Relaxed structures from a DFT study of an O vacancy near the interface of Al2O3 on Ga-terminated GaAs(001)

They can include metastable forms and reference structures, such as a clean host or a free molecule. Learned potentials proposed many of the starting structures, and made any amorphous part.

A periodic cell (Al112As96Ga112H4O189, charge +2), relaxed in HSE06:
513
Lattice="11.3358 11.3358 0 -11.3358 11.3358 0 -0.0466 0.1965 31.2178" pbc="T T T"
O 1.633 4.036 0.218
Ga -2.675 8.633 0.162
Ga 8.643 8.764 0.165
Ga -8.776 8.851 0.213
Ga 2.631 8.731 0.345
Ga 0.192 11.137 0.329
Ga -11.184 11.311 0.302
Ga -2.942 13.903 0.316
Ga 8.163 14.096 0.252
O 1.7 15.417 0.266
Ga 5.788 16.825 0.305
Ga -6.089 11.81 0.441
Ga 5.274 11.842 0.511
Ga 2.872 2.974 0.965
Ga 2.849 14.245 0.992
As 6.893 7.4 1.337
As -1.587 15.704 1.325
As -1.527 4.295 1.383
As 1.234 7.112 1.506
As -4.287 7.248 1.48
As 1.244 18.52 1.461
As 4.378 4.672 1.694
As -1.461 10.032 1.724
As -7.24 10.073 1.686
As 4.092 10.102 1.725
As 9.904 10.106 1.724
As -4.427 12.862 1.834
As -9.97 12.712 1.907
As 1.307 12.666 1.893
As 6.965 12.831 1.887
As 4.358 15.788 1.951
Ga -3.046 17.143 2.818
Ga -2.884 5.74 2.919
Ga -0.113 2.979 2.991
Ga 2.707 5.823 3.045
Ga -5.739 8.612 2.981
Ga 5.601 8.678 3.034
Ga -0.157 14.298 2.976
Ga 2.679 17.199 3.016
Ga -0.057 19.905 3.04
Ga -0.055 8.537 3.075
Ga -2.9 11.403 3.169
Ga 8.453 11.407 3.197
Ga -5.699 14.484 3.19
Ga -8.551 11.374 3.286
Ga 2.745 11.377 3.318
Ga 5.688 14.323 3.34
As -1.504 7.129 4.445
As -7.191 7.246 4.444
As 1.29 15.708 4.407
As -1.562 18.485 4.356
As -1.491 1.586 4.505
As 1.318 4.367 4.451
As 4.143 7.262 4.45
As -4.356 9.986 4.495
As 6.996 10.006 4.544
As -7.13 12.938 4.52
As -1.526 12.918 4.49
As -4.254 15.831 4.526
As -4.21 4.449 4.572
As 1.301 9.935 4.591
As 4.184 12.867 4.611
As 1.318 21.281 4.568
Ga -0.08 0.119 5.909
Ga 2.731 2.97 5.926
Ga -5.76 5.826 5.887
Ga -0.073 5.768 5.914
Ga 5.557 5.853 5.902
Ga -2.907 8.562 5.897
Ga 8.429 8.556 5.902
Ga -5.724 11.48 5.926
Ga -0.1 11.454 5.913
Ga -2.905 14.324 5.945
Ga 2.705 14.309 5.924
Ga -0.126 17.112 5.851
Ga -2.867 2.969 5.981
Ga -8.563 8.598 5.969
Ga 2.774 8.594 5.99
Ga 5.608 11.444 5.998
As 1.341 1.519 7.341
As 4.177 4.389 7.314
As -4.343 7.198 7.345
As -1.505 10.017 7.31
As 9.845 10.012 7.304
As -7.15 10.054 7.339
As -4.315 12.892 7.344
As 1.318 12.86 7.341
As -1.484 15.714 7.346
As 4.168 15.724 7.304
As 1.315 18.506 7.314
As -1.459 4.369 7.379
As 1.338 7.175 7.359
As 6.996 7.197 7.357
As 4.178 10.028 7.385
As 7.032 12.884 7.368
Ga -2.893 11.445 8.743
Ga 2.757 17.122 8.745
Ga -0.069 2.928 8.783
Ga -2.918 5.771 8.77
Ga 2.775 5.781 8.771
Ga -5.738 8.636 8.77
Ga -0.073 8.624 8.767
Ga 5.601 8.62 8.799
Ga -8.574 11.443 8.778
Ga 2.75 11.447 8.785
Ga 8.453 11.432 8.75
Ga -5.756 14.302 8.761
Ga -0.093 14.274 8.769
Ga 5.577 14.3 8.758
Ga -2.923 17.104 8.776
Ga -0.07 19.953 8.757
As 1.351 15.69 10.138
As 1.363 4.35 10.153
As -1.506 7.206 10.169
As 4.171 7.209 10.204
As -4.301 10.046 10.163
As 1.346 10.023 10.216
As 7.042 10.04 10.173
As -1.493 12.838 10.193
As 9.853 12.831 10.197
As -7.149 12.862 10.177
As 4.182 12.864 10.176
As -4.331 15.688 10.208
As 7.003 15.692 10.2
As -1.504 18.539 10.167
As 4.162 18.555 10.175
As 1.353 21.354 10.208
Ga -0.05 5.784 11.542
Ga -0.052 17.119 11.542
Ga -0.053 0.109 11.645
Ga 2.745 2.931 11.579
Ga -5.742 5.816 11.6
Ga 5.6 5.807 11.619
Ga -2.91 8.625 11.604
Ga 8.429 8.619 11.611
Ga -5.705 11.448 11.591
Ga 5.629 11.447 11.589
Ga -0.06 11.451 11.645
Ga -2.94 14.217 11.626
Ga 8.398 14.22 11.617
Ga 2.737 14.272 11.569
Ga 2.766 8.609 11.674
Ga 2.768 19.944 11.668
As -1.445 4.328 12.918
As -1.445 15.66 12.92
As 4.141 15.705 12.945
As 4.143 4.363 12.96
As 1.324 7.14 13.044
As -4.358 7.269 13.037
As 6.98 7.267 13.046
As -1.464 9.991 13.044
As 9.874 9.991 13.047
As -7.086 10.051 13.031
As 4.249 10.051 13.032
As 1.37 12.881 13.049
As 1.326 18.476 13.039
As 1.373 1.543 13.053
As -4.348 12.813 13.104
As 6.989 12.816 13.096
Ga -2.853 5.773 14.243
Ga -2.855 17.103 14.245
Ga -0.064 2.995 14.44
Ga -8.456 11.504 14.442
Ga 2.876 11.503 14.439
Ga -5.855 14.297 14.413
Ga -0.064 14.329 14.441
Ga 5.48 14.302 14.4
Ga 2.775 17.056 14.448
Ga 2.773 5.721 14.455
Ga -0.029 8.602 14.493
Ga -2.902 11.328 14.493
Ga 8.431 11.332 14.491
Ga -0.027 19.937 14.489
Ga -5.785 8.635 14.585
Ga 5.545 8.634 14.589
As -4.349 4.453 15.583
As -4.351 15.789 15.593
As -1.49 7.056 15.826
As -9.75 9.96 15.786
As 1.583 9.962 15.788
As -1.464 12.832 15.803
As 9.869 12.839 15.803
As -1.493 18.39 15.817
As 4.004 7.223 15.896
As 4.011 18.556 15.888
As 1.363 4.319 15.964
As -7.222 12.989 16.004
As 4.115 12.988 15.993
As 1.368 15.651 15.955
As -4.241 9.959 16.083
As 7.083 9.968 16.082
Ga -3.126 14.22 16.898
Ga 8.211 14.23 16.903
Ga -5.712 5.841 17.045
Ga -11.107 11.536 16.972
Ga 0.224 11.528 16.983
Ga 5.613 5.841 17.052
Ga -5.522 11.728 17.232
Ga 5.806 11.736 17.247
Ga 0.166 5.984 17.331
Ga 0.164 17.312 17.314
Ga -3.129 19.369 17.33
Ga -3.114 8.028 17.354
Ga 2.382 2.725 17.619
Ga 2.389 14.049 17.606
Ga 2.655 8.584 17.702
Ga 2.661 19.902 17.691
O 0.921 7.673 17.933
O -4.346 13.109 17.909
O 6.995 13.109 17.904
O 0.912 19.011 17.903
O -4.655 7.169 17.963
O 6.669 7.176 17.954
H -6.332 16.116 18.057
H 5.018 16.124 18.052
O -10.035 12.57 18.192
O 1.296 12.569 18.196
O -0.154 10.405 18.442
O -0.156 21.752 18.432
O -2.633 3.681 18.475
O -2.628 14.998 18.474
O -7.014 8.364 18.678
O 4.316 8.391 18.678
O -6.521 11.192 18.708
O 4.793 11.227 18.722
Al -0.213 8.702 18.83
O -1.901 19.352 18.842
Al -0.231 20.043 18.78
O -0.081 5.079 18.931
O -1.888 8.007 18.874
O -0.075 16.406 18.912
O 2.819 3.868 19.049
O 2.836 15.196 19.023
O -9.006 9.966 19.226
O 2.328 9.973 19.234
Al 5.833 7.647 19.543
Al -10.198 11.285 19.548
Al -3.775 13.774 19.508
Al 7.55 13.76 19.513
Al -5.494 7.604 19.553
Al 1.134 11.285 19.557
Al -1.312 3.87 19.692
Al -1.318 15.233 19.695
Al -7.312 9.726 19.806
Al 4.02 9.737 19.825
Al 1.372 4.747 20.114
Al -6.089 12.081 20.12
Al 5.214 12.108 20.144
O -4.954 15.108 20.088
O 6.386 15.096 20.095
Al -6.929 15.328 20.09
Al 4.396 15.349 20.105
Al 1.393 16.073 20.099
O 5.009 6.081 20.242
O 1.944 17.906 20.248
O -2.198 2.299 20.329
O 1.939 6.556 20.32
O -4.379 12.058 20.331
O 6.925 12.086 20.344
O 4.971 17.371 20.254
O 0.343 3.165 20.36
O -3.967 6.902 20.411
O -2.208 13.669 20.369
O 0.339 14.518 20.372
O -3.978 18.301 20.402
O -5.245 9.281 20.478
O 6.056 9.316 20.476
Al -2.424 7.671 20.592
O 0.013 8.582 20.609
Al -2.429 19.041 20.567
O -0.02 19.912 20.563
O -6.954 13.527 20.687
O 4.36 13.549 20.737
Al -4.114 5.193 20.813
O -0.419 11.264 20.786
O 10.921 11.275 20.788
O -2.324 16.308 20.837
Al -4.177 16.596 20.77
O -2.289 4.909 20.878
O -9.457 12.212 20.999
O 1.871 12.216 21.009
Al 3.51 17.998 21.05
Al 3.534 6.654 21.074
O -2.566 9.348 21.13
O 8.747 9.389 21.075
O -7.492 8.421 21.192
O 3.829 8.427 21.213
Al -3.969 10.475 21.211
Al 7.333 10.499 21.223
O -7.032 10.989 21.204
O 4.277 11.004 21.225
O 3.214 4.657 21.325
O 3.101 15.978 21.296
Al 0.647 18.417 21.337
Al 0.622 7.064 21.422
Al -1.578 12.447 21.352
Al 9.752 12.45 21.361
Al -0.903 9.785 21.616
O 0.284 16.679 21.604
Al -0.929 21.124 21.567
Al 0.918 2.196 21.664
O 0.325 5.29 21.653
Al 0.913 13.536 21.664
Al -7.925 12.499 21.819
Al 3.391 12.504 21.861
O -1.421 7.133 22.072
O -1.465 18.524 22.087
Al -6.272 9.246 22.244
O -2.728 11.55 22.241
O 8.586 11.569 22.245
Al 5.022 9.279 22.273
Al -1.327 5.264 22.395
Al -1.362 16.647 22.353
O -4.577 5.182 22.537
O -4.599 16.538 22.505
O -0.546 1.833 22.629
O -0.539 13.154 22.624
O 2.195 2.731 22.809
O 2.169 14.056 22.834
O -4.818 10.298 22.859
O 6.466 10.337 22.865
O 3.588 17.863 22.929
O 3.603 6.54 22.979
O 1.09 7.673 23.041
Al 3.002 15.786 23.048
O 1.134 19.01 22.954
Al 3.048 4.463 23.065
O -5.267 7.85 23.063
O 6.019 7.878 23.105
O -4.657 13.391 23.207
O -2.297 3.846 23.334
Al -5.921 6.163 23.347
O 6.687 13.428 23.293
O -2.289 15.177 23.258
O -0.565 20.973 23.303
Al 5.436 6.176 23.418
O -0.552 9.668 23.362
Al -4.085 15.075 23.365
O -7.331 12.198 23.471
O 3.989 12.184 23.514
Al 7.246 15.116 23.519
O -7.563 9.396 23.617
O 3.705 9.411 23.646
Al -3.669 11.656 23.742
O 4.636 15.672 23.658
Al -0.533 18.968 23.738
Al -0.643 7.612 23.843
Al 2.687 7.898 23.796
Al 7.657 11.661 23.76
O -6.673 15.749 23.753
Al 2.71 19.245 23.777
Al -1.49 2.434 24.004
O -0.677 5.816 24.033
Al -1.489 13.775 23.967
O -0.715 17.191 24.004
Al -4.178 8.852 24.107
Al 7.107 8.834 24.172
O -9.833 12.002 24.251
O 1.492 12.012 24.307
Al -5.969 12.957 24.284
Al 5.349 12.958 24.307
Al -8.239 10.886 24.438
Al 0.388 21.99 24.443
O 2.022 4.421 24.537
Al 0.402 10.644 24.527
Al 3.085 10.896 24.514
Al 1.542 2.547 24.585
O -3.081 10.191 24.625
O 8.253 10.157 24.553
Al 1.514 13.9 24.616
O 2.004 15.762 24.551
O -2.525 7.807 24.705
O -2.566 12.722 24.831
O 8.764 12.709 24.849
O -2.785 19.104 24.892
O -0.169 3.056 24.968
O -0.211 14.433 24.962
O -4.433 15.409 25.033
O 1.771 21.005 24.969
O -6.03 6.262 25.101
O 5.547 6.261 25.204
O 1.786 9.728 25.167
O -4.905 11.808 25.201
O 6.428 11.814 25.245
O 6.827 15.539 25.162
Al -0.462 4.778 25.389
Al 5.016 15.778 25.442
Al -0.53 16.155 25.362
O 2.296 18.502 25.447
O 2.37 7.179 25.494
Al -1.823 9.363 25.515
Al -6.202 15.777 25.527
O -0.336 19.496 25.497
Al -1.851 20.693 25.483
O -0.265 8.164 25.599
O -5.21 8.929 25.634
O -6.582 13.967 25.571
O 4.7 13.967 25.571
O 6.064 8.981 25.696
O -0.711 22.089 25.798
O -0.732 10.778 25.852
O -7.344 11.373 25.929
Al 2.237 5.44 25.966
O 3.985 11.383 26.014
Al 2.211 16.784 25.997
Al 1.323 19.802 26.189
O 2.046 2.277 26.344
O -1.932 5.117 26.328
Al 1.381 8.435 26.303
O -2.059 16.477 26.299
Al -5.475 7.314 26.355
Al -5.697 10.494 26.354
Al 5.62 10.54 26.423
Al -3.487 12.327 26.4
Al 7.786 12.485 26.418
O 2.006 13.638 26.39
Al -2.359 7.087 26.505
Al 5.865 7.398 26.472
Al -3.624 15.557 26.523
Al -7.62 13.037 26.585
Al 3.688 13.073 26.633
O 3.716 16.195 26.642
Al -2.428 18.509 26.59
Al -3.721 4.565 26.71
O 3.727 4.842 26.652
O 0.642 5.213 26.721
O 0.554 16.574 26.71
O -3.981 6.498 26.83
O 7.915 14.109 27.044
O -2.419 8.899 27.115
O -3.394 13.947 27.087
O -2.358 20.339 27.14
O -5.198 15.986 27.428
O -4.006 18.209 27.397
Al 10.509 11.043 27.532
O -6.741 7.224 27.579
Al -0.775 11.031 27.584
O -4.613 11.399 27.58
Al 0.854 2.281 27.727
O 4.591 7.171 27.666
O 6.621 11.515 27.661
O 2.068 20.357 27.712
O -6.525 9.826 27.835
O 9.047 11.995 27.787
Al 0.853 13.604 27.79
O 6.027 15.864 27.764
O 2.15 8.9 27.916
O -2.243 11.935 27.864
O -0.663 3.158 27.98
O -1.374 6.892 27.99
O 4.853 9.785 27.966
O -10.667 11.884 27.987
O 0.724 11.851 28.037
O -0.676 14.49 28.005
O -1.365 18.257 27.996
Al -0.927 5.155 28.073
Al -0.881 16.522 28.084
Al 4.479 5.426 28.203
O -6.963 13.003 28.203
O 4.304 13.004 28.258
Al 4.482 16.864 28.251
Al -2.323 2.658 28.421
Al -7.62 8.532 28.361
Al 3.808 8.472 28.532
O -0.279 9.647 28.526
Al -2.319 13.987 28.48
O -0.301 21.043 28.544
Al -4.189 16.909 28.632
O -2.724 4.511 28.723
O -2.736 15.881 28.726
Al -1.654 8.505 28.774
Al -6.527 11.293 28.761
Al 4.883 11.338 28.787
Al -1.65 19.919 28.797
Al 1.438 10.32 28.944
Al -9.918 10.367 28.901
O 1.877 2.844 29.051
O 3.022 16.673 29.12
Al -3.635 11.348 29.172
Al 7.706 11.481 29.229
O 1.829 14.128 29.155
Al -4.405 4.855 29.259
O 3.151 5.314 29.273
O 3.056 11.219 29.34
O -8.322 11.306 29.26
O 0.133 5.354 29.538
Al -8.194 13.065 29.506
Al 3.103 12.999 29.572
O 0.109 16.682 29.576
O -5.672 6.019 29.712
O -2.902 9.777 29.713
O 8.432 9.873 29.713
O -5.556 17.127 29.657
Al 1.71 4.54 29.775
Al 1.71 15.883 29.812
O -2.992 13.172 29.918
O 8.303 13.191 29.874
O -7.869 8.495 30.033
O -5.313 11.44 30.045
O 6.029 11.467 30.123
O 3.828 8.072 30.302
H -0.452 12.128 30.342
H -0.543 1.016 30.383
O -1.533 7.688 30.47
O -1.596 19.072 30.466
O 1.271 10 30.715
O 1.184 21.525 30.695
O 6.898 15.559 30.894
O -7.4 13.325 31.028
Ga -0.467 6.214 31.123
Ga 4.989 6.617 31.115
O 3.913 13.295 31.076
Ga -0.462 17.646 31.108
